{"formula": "OH-terminated α-cristobalite SiO₂(101) with 4.9 single Si-OH groups per nm²", "case": "band of the Ru-C stretch of C bonded to O and Ru (one mode per cell) at the reacting site after the step O-Ru(C5H5)(CO)2* + H2O → O-Ru(OH)(CO)2* + CpH (earlier: RuCpEt(CO)2 binds at O-H and loses Et as C2H6), computational cell 1.6 nm² in area", "xc": "r2SCAN+rVV10", "remark": "such values missed their lab check in r2SCAN+rVV10; the product may have lower forms", "harmonic wavenumber [cm-1]": 578, "harmonic wavenumber with D in place of H [cm-1]": 574}